Calculated properties

Al2GaN3 (space group P3m1), -0.5% biaxial strain parallel to (0001) by PBE → strain perpendicular to the (0001) plane 0.257 %